First-principles data

PBE0-D3(BJ)//ωB97X-D3(BJ) gives the reactant complex of the gas-phase protolysis Al(CH3CH(CH3)O)(CH3)2 + HCOOH → Al(HCOO)(CH3)2 + CH3CH(CH3)OH (spin singlet) (remark: not checked against measurements) an enthalpy minus the summed enthalpies of the isolated reactants, all at 298 K of -40.4 kJ mol⁻¹. ωB97M-V//ωB97X-D3(BJ) predicts that the reactant complex of the gas-phase reaction MoOF4 + HOSiH2OSiH2OH → MoO(OSiH2OSiH2OH)F3 + HF (singlet; path: proton relay through the neighboring OH; second reactant: a molecular model of a pair of neighbouring silanols; surface modeled: silica) (remark: not checked against measurements) has an enthalpy minus the summed enthalpies of the isolated reactants, all at 298 K of -78.9 kJ mol⁻¹.